Simulation summary

Calculations on an isolated sheet of MoNbSe6W [No. 8] (1 layer) with r²SCAN+D3(BJ) yield a density of states N(E) averaged over approximately EF ± 0.2 eV of 0.472 states/eV per atom. With PBEsol, we obtain for GeSi5W3 (110) [No. 107] (9.1 Å film) a workfunction of 4.45 eV. Calculations on a sheet of HgTeSe2 [C2/m] (5 layers) with HSEsol yield a CBM depth below vacuum of 4.40 eV. With r2SCAN, we obtain for the (100) surface of LaYBi [P4/nmm] (9.2 Å film) an average nearest-neighbor distance ⟨dNN⟩ of 3.286 Å, a film thickness t from the outermost nuclear positions of 7.316 Å and a minimum nearest-neighbour distance of 3.234 Å. With SG4, we obtain for the Al_Si defect in CoSiZr [No. 129] (1 in 8) a density of states N(E) averaged over approximately EF ± 0.4 eV of 0.748 states/eV per atom. Calculations on the (010) surface of Sc6PtCu5 [Cmmm] (6.8 Å film) with r²SCAN+SOC yield a density of states N(E) averaged over approximately EF ± 0.2 eV of 0.816 states/eV per atom. Calculations on Hf3In2PdPt2Zn (010) [No. 38] (19.3 Å film) with r²SCAN+SOC (remark: doubtful: it includes the strain energy of another functional's geometry) yield a surface formation energy of 1.80 J/m2. With PBEsol, we obtain for the In_Sc defect in PdScY [No. 157] (1 in 9) a substitution energy of -0.87 eV. Calculations on α-Cu2O7V2 (010) (5.1 Å film) with r2SCAN (remark: not the ground state) yield a total magnetic moment per atom of 0.18 μB/atom. Calculations on HfTi3Zr8N4 [C2/m] with PBEsol yield a density of states N(E) averaged over approximately EF ± 0.4 eV of 0.698 states/eV per atom and a ΔH_mix relative to HfZr2N (Immm) and TiZr2N (Immm) of 7.752 meV atom⁻¹. With HSE06, we obtain for a (0001) film of TaRh3 (about 11 Å thick, with Co for the outermost Rh) a calculated VBM–CBM gap of 0.00 eV. Calculations on Cs2AuMnBr6 [I4/mmm] with HSE06 yield a calculated VBM–CBM gap of 1.07 eV. Calculations on AlInSi2Sr3 (010) [No. 44] (9.5 Å film) with r²SCAN+SOC yield a workfunction of 3.20 eV. With MACE-MPA-0 (machine-learned potential), we obtain for B4TaW3 [No. 8] a G_VRH of 194.8 GPa, an E_Hill of 498.8 GPa, a maximum phonon frequency at Γ (simulation cell) of 631.6 cm-1, a ΔH_mix relative to WB (Cmcm) and TaB (Cmcm) of -9.196 meV atom⁻¹, a VRH Poisson's ratio of 0.280 and a polycrystalline P-wave velocity of 6.510 km/s. With PBEsol, we obtain for Al2MoO6 [No. 136] a cell volume per atom of 9.6 Å^3/atom. Calculations on the Bi_V defect in AlCV2 MAX phase [No. 194] (1 in 16) with HSE06 yield a density of states N(E) averaged over approximately EF ± 0.4 eV of 0.415 states/eV per atom.